| Formula | Symmetry | Case | expt. | Method | Remark | Result |
|---|---|---|---|---|---|---|
| InGaAlSb2As | Pm | neutral As-on-Sb antisite (site 2 of 4), 24-atom cell, from the pure elements | - | GGA-PBEsol | - | formation energy -0.39 eV |
| BiSb3SeTe5 | Cm | neutral Sb vacancy (site 3 of 3), 30-atom cell, from the pure elements | - | vdW-DF-C09 | doubtful: it includes the strain energy of another functional's geometry | formation energy 1.54 eV |
| CdI2 | R-3m | sheet, 1 layer | - | CHGNet 0.3.0+D3(BJ) (machine-learned potential) | - | cleavage energy 0.22 J/m2 |
| Fe3O4 (iron(II,III) oxide) | I4_1/amd, tetragonal | - | Fe3O4 (Fd-3m): ordered moment 3.6 μB (single crystal, for Fe, 298 K, B (octahedral) site, possibly 1.2% Ti, room temperature uncertain) | DFT-LDA | - | density of states within about 0.4 eV of the Fermi level 0.491 states/eV per atom; spin polarisation near the Fermi level -77.00 %; largest spin moment on one atom 3.676 μB |
| ZrTaC2 | R-3m | neutral N interstitial, 28-atom cell | - | GGA-PBE | - | largest shift of a host atom 0.181 Å |
| AlGaN2 | P3m1, trigonal | Zn-for-Al substitution (Zn_Al), 11.1% Zn | - | PW91 | doubtful: a missing or small moment may come from starting with too little spin, or none | net spin moment of the cell 0.000 μB; largest spin moment on one atom 0.000 μB |
| GeSi | Pmma, orthorhombic | neutral interstitial F atom (F_i), under +3% of biaxial strain in the (010) plane ({110} on the underlying cubic axes), 32-atom cell, Si-rich | - | SevenNet-l3i5 (machine-learned potential) | - | formation energy -1.37 eV |
| VAlBi | P3112 | (0001) surface, 12.1 Å film | - | GGA-PBE | doubtful | work function 3.98 eV |